Calculated properties

compound; space group; case; theory; remark; result
amorphous 3:1:1 indium-gallium-zinc oxide; -; "O atom (bonded to 3 In and 1 Zn; 2.21 Å from the defect) at an O vacancy (charge +2; the missing O was bonded to 2 In and 2 Zn; nearest metals In at 2.0 Å, Zn at 2.3 Å, Zn at 2.3 Å, In at 3.0 Å and Zn at 3.4 Å)"; r2SCAN; "such values missed their lab check; a learned potential made the glass; includes a lasting rearrangement of the glass"; "quadrupole coupling C_Q of ¹⁷O -2.32 MHz; field-gradient asymmetry η 0.38"
thermally activated ALD of Ir on the (111) face of iridium by dosing bis(ethene)(cyclopentadienyl)iridium and then H2O; -; doses: 10 Pa for 2 s then 100 Pa for 10 s, with 5 s purges; a mean-field microkinetic model on optB88-vdW//rev-vdW-DF2 (worse than guessing on published processes); "this model missed its lab check; the model has no sink for the precursor's carbon, so any that stays limits growth; no sign that the precursor is stable"; highest temperature of the ALD window (scanned from 50 to 400 °C) 400 °C
F⁻-induced Si–Si bond scission in the silicon model cluster SiH2(OH)–Si(OH)3 in water; -; plus 3 explicit H2O, etchant conc. 1 M, proceeding associatively; DLPNO-CCSD(T)/CBS//B3LYP-D4 plus ωB97M-V/SMD solvation; "this method missed its lab check; the change with temperature is unreliable"; log10 of the Eyring rate per bond in s⁻¹ (80 °C, 1 mol/L of etchant) -0.4
CH2CCH* → CHCCH* + H* on the N-terminated ε-TaN(10-11) surface; -; -; rev-vdW-DF2; -; "C-H distance in the transition state (breaking bond) 1.61 Å; magnitude of the transition state's imaginary frequency (rigid slab) 1036 cm-1; net Bader charge on the adsorbate in the transition state -1.71 e; zero-point correction to the forward barrier -0.19 eV"
amorphous InGaZnO4 bearing 6.9 OH groups per square nanometer; -; "surface O atom (bonded to H, Zn and Ga; 0.5 Å below the adsorbate-free surface's top heavy atom) beside reacted hexafluoroacetylacetone (enol) (split into C5HF6O2 (on Ga) and H (on O)), 0.86 nm⁻² coverage"; r2SCAN on r2SCAN+rVV10 geometries; "one small patch, and a learned potential made the glass; the surface is metastable, as it has a lower form; other products may be lower"; "Bader charge of O (ground state) -1.28 e; Bader charge of O (with the core hole, counting its charge) -0.79 e"
methylated a-SiO2 (SiOCH model) with 2.8 Si-CH3 and 1.4 OH per nm²; -; reaction O-H* + acetone → O-(acetone·H)*, surface cell area 1.45 nm²; optB88-vdW//r2SCAN+rVV10; "not checked against measurements; one patch of a glass that a learned potential made; the slab may have a lower form"; reaction energy (from the separated reactants to the adsorbed products) -0.47 eV
hydroxylated monoclinic-phase ZrO2 (-111), bridging OH site density 4.5 per nm²; -; reaction O-H* + Ti(NMe2)4 → O-Ti(NMe2)3* + HNMe2 (first ligand exchange), 1.33 nm² supercell; r2SCAN+rVV10; this method missed its lab check on barriers; "activation barrier (from the adsorbed state) 0.19 eV; transition-state energy (relative to the separated reactants) -1.55 eV; reverse barrier (from the adsorbed products) 0.23 eV; overall barrier (largest rise from any state to a later one, desorption included) 0.19 eV"
aqueous reaction with reactants HF and Zr(OH)3(NHZrF3) and products ZrF4 and Zr(OH)3(NH2); -; 1 mol dm⁻³ in pure water, undissociated forms, no explicit solvent; ωB97M-V/SMD//B3LYP-D4; "checked against only a few measurements; the continuum hydrates HF too weakly"; "Gibbs energy of reaction at 25 °C -104.8 kJ/mol; electronic energy of reaction -111.4 kJ/mol"
gaseous MoO2Et⁻; -; singlet, rearranged, anion of: ethyldioxomolybdenum; ωB97X-D3(BJ); -; zero-point energy 1.816 eV
gaseous SnCl3; -; name: tin trichloride; ωB97M-V//ωB97X-D3(BJ); not checked against measurements; "vertical ionization energy 9.64 eV; adiabatic ionization energy 8.67 eV; vertical electron affinity 3.30 eV; adiabatic electron affinity 4.09 eV; anion vertical detachment energy 4.57 eV"
O vacancy in the vicinity of the a-InGa3Zn2O8/a-Al2O3 interface; -; d_int = 2.6 Å (in a-InGa3Zn2O8, from interface #1); r2SCAN; "one site in one model; one charge is only metastable; the glass itself may hold the carrier; includes a wider rearrangement of the stack; a lower structure may be missing; the same calculation in HSE06 missed its lab check"; "transition level above valence band of amorphous InGa3Zn2O8 (+2/+1) 2.27 eV; transition level above valence band of amorphous InGa3Zn2O8 (+2/0) 1.74 eV"
electron-attachment-induced fragmentation of gaseous Te(NH2) into NH2⁻ and a neutral tellurium atom; -; -; ωB97M-V//ωB97X-D3(BJ); not checked against measurements; thermochemical threshold energy at 0 K 1.57 eV
process FeO(OH)(g) + e⁻ → Fe(OH)(g) + O⁺(g) + 2e⁻; -; -; ωB97M-V//ωB97X-D3(BJ); "not checked against measurements; a ground state's spin is unsure"; thermochemical threshold energy at 0 K 18.14 eV
hafnium nitride (HfN); Fm-3m; vacancy-mediated silicon diffusion, substitutional on the Hf site, paired with V_Hf; RPBE on r2SCAN geometries; not checked against measurements; solute-vacancy binding energy (positive if they attract) 0.29 eV
nickel (Ni); Fm-3m; bound vacancy–carbon pair, ferromagnetic state, C–Ni coordination number 6; PBEsol on rescaled RPBE geometries; not checked against measurements; "binding energy of interstitial C to the vacancy (positive if they attract, without zero-point energy) 0.12 eV; binding energy of interstitial C to the vacancy (positive if they attract, with zero-point energy from RPBE) 0.12 eV"
free pair of neutral nickel and gold atoms; -; lowest-energy state found, zero impact parameter, as a function of c.m. collision energy; scalar-relativistic ωB97M-V; not checked against measurements; "distance of closest approach (at 1 eV) 1.859 Å; distance of closest approach (at 3 eV) 1.766 Å; distance of closest approach (at 10 eV) 1.590 Å; distance of closest approach (at 30 eV) 1.373 Å; distance of closest approach (at 100 eV) 1.110 Å; distance of closest approach (at 300 eV) 0.878 Å"
180° (110) wall between ferroelectric domains of Pca21 orthorhombic HfO2; -; with the tetragonal pattern reversed and the polar layers in register; HSE06 on r2SCAN+rVV10 geometries; "not checked against measurements; the true top may be higher"; barrier for the whole wall to move one step (with oxygen crossing the cation plane) 55.3 mJ/m²
an adlayer of atomic H on Si-terminated C54-TiSi2(111); -; 1.36 nm² cell; optB88-vdW//rev-vdW-DF2; not checked against measurements; "mean formation energy per adsorbate (0.7 per nm², against H2(g)) -0.25 eV; mean formation energy per adsorbate (4.4 per nm², against H2(g)) -0.22 eV"
Ru(0001), with a full layer of H in fcc hollows; -; P atom (bonded to 3 H, and to Ru of the surface) of intact adsorbed PH3, coverage 0.99 per nm²; RPBE ΔSCF on r2SCAN+rVV10 geometries; its lab check passed, but had no case like this; core-level P 2p3/2 binding energy (from the Fermi level, calibrated to one measured line) 131.06 eV
P63mc 4H-SiC with 1.56% substitution of Si by Al (7.6×10²⁰ cm⁻³); -; periodic array of neutral dopants, site beside 4 C (hexagonal), at the undoped r2SCAN lattice, site symmetry 3m; r2SCAN; "the same calculation in HSE06 missed its lab check; another form is close in energy, and other methods may prefer it"; change from spin-orbit coupling in the optical effective mass (undoped host with as many holes in rigid bands) 0.0 %
gas-phase dissociative electron attachment e⁻ + ZnEtCl → ZnEt⁻ + Cl; -; -; B2GP-PLYP-D3(BJ)//ωB97X-D3(BJ); not checked against measurements; thermochemical threshold energy at 0 K 3.85 eV
MoSe2 (2H polytype, P63/mmc) containing 5.0×10²⁰ Ta atoms per cm³ on 3.12% of its Mo lattice sites; -; layered bulk, neutral dopants in a periodic supercell, undoped r2SCAN+rVV10 lattice parameters, without SOC; r2SCAN on r2SCAN+rVV10 geometries; the same calculation in HSE06 missed its lab check; "optical effective mass along c (undoped host with as many holes in rigid bands) 1.41 m_e; optical effective mass perpendicular to c (undoped host with as many holes in rigid bands) 0.870 m_e"
one N atom replacing one O atom in amorphous In-Ga-Zn oxide (In:Ga:Zn atomic ratio 1:1:2); -; parent site O, CN = 4: Ga (1.83 Å), Zn (1.95, 1.97, 2.05 Å); HSE06 (relaxed in HSE06); "a learned potential made the glass; not checked against measurements, and a related check on crystals missed; one site in one model"; effective correlation energy U 0.28 eV
substitutional N at the O site in an amorphous Al2O3 stack between TiN(001) electrodes; -; in a-Al2O3, 8.1 Å from the outermost atomic plane of the electrode at interface 1, coordinated by 3 Al, 8.6×10¹³ cm⁻²; LAK; "one site in one model; includes a wider rearrangement of the stack; not checked against measurements"; formation energy at the electrode's Fermi level (against N2 molecules and O2 molecules) 2.38 eV